{"compound": "HoRh2B2C", "space_group": "I4/mmm", "system": "(100) surface, 3.7 Å film", "method": "PBEsol+SOC", "remark": "not the ground state", "electron work function [eV]": 4.2}
{"compound": "rhombohedral C1 Hf2 N3 Zr2", "space_group": "R3̄m", "system": "neutral antisite nitrogen on the carbon sublattice, 32-atom simulation cell", "method": "LDA", "electronic DOS in a window of about ±0.4 eV centered on the Fermi energy [states/eV per atom]": 0.292}
{"compound": "orthorhombic Au2 I4 Rb1 Tl1", "space_group": "I222", "system": "(010) slab, d_slab = 4.3 Å", "method": "PET-MAD-S 1.6 (machine-learned potential)", "surface formation energy [J m⁻²]": 0.1}
{"compound": "tetragonal Al1 Ca2 Sr1", "space_group": "P4/mmm", "system": "(110) slab, d_slab = 5.3 Å", "method": "vdW-DF3-opt2", "electron work function [eV]": 3.0}
{"compound": "monoclinic Ge3 S2 Se3 Sn2", "space_group": "Cm", "method": "HSE06", "calculated width of the largest electronic gap close to E_F [eV]": 0.246, "calculated HOMO-LUMO energy gap ΔE_HL [eV]": 0.246}
{"compound": "rhombohedral N1 V2 Zn1", "space_group": "R3̄m", "system": "(112̄0) slab, d_slab = 7.1 Å", "method": "optB88-vdW", "electron work function [eV]": 3.6}
{"compound": "rhombohedral C4 Nb1 Ta2 V1", "space_group": "R3̄m", "system": "(112̄0) slab, d_slab = 7.7 Å", "method": "PBEsol", "surface formation energy [J m⁻²]": 3.6}
{"compound": "rhombohedral Ga6 In1 Sb7", "space_group": "R3m", "system": "neutral antisite indium on the antimony sublattice (site 3 of 7), supercell size: 42 atoms, reference: pure elements", "method": "LDA", "remark": "doubtful: it includes the strain energy of another functional's geometry", "E_f [eV]": 1.2}
{"compound": "tetragonal Co2 Ni3 Pt2", "space_group": "I4/mmm", "system": "(101) slab, d_slab = 7.8 Å", "method": "PBEsol", "surface formation energy [J m⁻²]": 2.4}
{"compound": "monoclinic Al1 Ga1 O6 Y2", "space_group": "P2₁/c", "method": "HSE06", "calculated band gap [eV]": 6.9}
{"compound": "rhombohedral Al2 As7 Ga1 In4", "space_group": "R3m", "system": "neutral antisite arsenic on the indium sublattice (site 2 of 4), supercell size: 42 atoms, reference: pure elements", "method": "PBEsol", "E_f [eV]": 1.5}
{"compound": "tetragonal Ag2 Fe1 Pd9", "space_group": "P4/mmm", "system": "neutral vacant palladium site (site 2 of 4), 24-atom simulation cell", "method": "PBEsol", "electronic DOS in a window of about ±0.4 eV centered on the Fermi energy [states/eV per atom]": 0.939, "electron spin polarization in an energy window around E_F [%]": -19.68, "total spin moment m_s of the cell [μB]": 9.489, "maximum spin magnetic moment on a single atom [μB]": 3.336}
{"compound": "tetragonal As1 Ge1 Ni1 Zr1", "space_group": "P4/nmm", "method": "r²SCAN", "ΔH_f [eV atom⁻¹]": -0.7}
{"compound": "orthorhombic Mg1 Mn1 Sn4", "space_group": "Fmmm", "system": "iron atom occupying a manganese lattice site, 1 in every 4 substituted", "method": "PBEsol", "substitution energy [eV]": -0.2}
{"compound": "orthorhombic Al3 Ti4", "space_group": "Cmmm", "method": "PBEsol", "volume per atom [Å³ per atom]": 16}
{"compound": "monoclinic Mg3 O6 W1", "space_group": "P2₁/c", "system": "molybdenum atom occupying a tungsten lattice site, 1 in every 4 substituted", "method": "HSE06", "calculated width of the largest electronic gap close to E_F [eV]": 4.068, "calculated HOMO-LUMO energy gap ΔE_HL [eV]": 4.068}